How well do first-principles methods describe MgAl2O4 spinel (Fd-3m)?

Cohesive energy: calculated: diffusion Monte Carlo on cohesion (with LDA's fixed nodes) 6.09 eV/atom; DFT-PBE 5.93 eV/atom; RPA, on the r²SCAN structure 5.88 eV/atom; r²SCAN+rVV10 6.26 eV/atom; the RPA on formation and cohesion (on r²SCAN's orbitals) 5.88 eV/atom; AFQMC, on the r²SCAN structure 6.16 eV/atom; DFT-r2SCAN 6.15 eV/atom; diffusion Monte Carlo, on the r²SCAN structure 6.11 eV/atom; AFQMC on cohesion (with the RPA's size correction) 6.16 eV/atom | expt.: 6.101 eV per atom
Lattice thermal conductivity at 300 K: calculated: Boltzmann equation in the hybrid HSE06 36.1 W/(m K); Boltzmann equation in PBEsol 33.25 W/(m K); Slack's formula on r²SCAN's elastic constants 17.8 W/(m K); PET-OMAD-S (machine-learned potential) 30.62 W/(m K); PET-OMat-S (machine-learned potential) 29.09 W/(m K); Slack's formula on r²SCAN+rVV10's elastic constants 17.29 W/(m K); Boltzmann equation in r²SCAN 35.79 W/(m K); Boltzmann equation in the hybrid HSE06, by the Boltzmann equation in HSE06 36.1 W/(m K); Boltzmann equation in r²SCAN+U 35.91 W/(m K); Boltzmann equation in r²SCAN+rVV10 37.03 W/(m K); PET-OMAD-S+D3(BJ) (machine-learned potential) 34.1 W/(m K); DFT-PBEsol 34.15 W/(m K); DFT-r2SCAN 37.53 W/(m K); PET-MAD-S 1.6 (machine-learned potential) 33.24 W/(m K) | expt.: 15 W/(m K) (thermal conductivity, ceramic)
Young's modulus: calculated: PBE+D3 252 GPa; AM05 252 GPa; vdW-DF3-opt2 255 GPa; PBE0 272 GPa; DFT (LDA) 265 GPa; DFT-HSE06 272 GPa; BLYP 251 GPa; DFT-PBEsol 251.2 GPa; DFT-PBE 247 GPa; DFT-r2SCAN 272 GPa; r²SCAN0 287 GPa; optB88-vdW 256 GPa; r²SCAN+U 272 GPa; revPBE+D3 249 GPa | expt.: 238 GPa (spinel, ceramic, 298 K)